First-principles data

Calculations on La3Y3Zn3Mg2Al (space group Imm2) with PBEsol yield a cell volume per atom of 25 Å³ per atom.
With MACE-MPA-0 (machine-learned potential), we obtain for AgCdGaTe3 (silver cadmium gallium telluride) (space group P1, triclinic) a cell volume per atom of 34 Å³ per atom.
With PBEsol, we obtain for Ge1 Hf1 O3 (space group R3m, rhombohedral) a cell volume per atom of 14 Å³ per atom.
Calculations on intermetallic TaPt (space group Cmcm, orthorhombic) (+1.5% biaxial strain in the (010) plane) with BEEF-vdW yield a cell volume per atom of 17 Å³ per atom.
With optB86b-vdW, we obtain for Sc4Sb3Se (space group Pm-3m) a cell volume per atom of 24 Å³ per atom.
Calculations on As1 Ga2 O8 Ta1 (space group Cmmm, orthorhombic) with r2SCAN yield a cell volume per atom of 10 Å³ per atom.
With MACE-MPA-0 (machine-learned potential), we obtain for O2 Sb2 Te1 (space group I4/mmm, tetragonal) a cell volume per atom of 19 Å³ per atom.
With HSE06, we obtain for Cd1 Ga1 Sb1 Se1 (space group R3m, rhombohedral) (-3% biaxial strain in the (0001) plane) a cell volume per atom of 28 Å³ per atom.
Calculations on PbMg2HgTe4 (space group P2/m) with r2SCAN yield a cell volume per atom of 29 Å³ per atom.
With HSE03, we obtain for As4 O4 Se3 (space group Amm2, orthorhombic) a cell volume per atom of 17 Å³ per atom.
Calculations on intermetallic MgRhPdGa (space group F-43m, cubic) with PBEsol yield a cell volume per atom of 14 Å³ per atom.
With PBEsol, we obtain for As1 La4 N1 Sb2 (space group P2/m, monoclinic) a cell volume per atom of 28 Å³ per atom.
With PET-OMAD-S (machine-learned potential), we obtain for K2PdO2 (potassium palladium oxide) (space group Immm, orthorhombic) a cell volume per atom of 16 Å³ per atom.
With r2SCAN0+SOC, we obtain for Bi2 Ga7 P3 Sb2 (space group R3m, rhombohedral) a cell volume per atom of 25 Å³ per atom.
With optB88-vdW, we obtain for BaGaAlSe4 (space group P4/nbm) a cell volume per atom of 30 Å³ per atom.
Calculations on Al2 As1 Ga1 In1 Sb3 (space group Amm2, orthorhombic) with HISS+SOC yield a cell volume per atom of 28 Å³ per atom.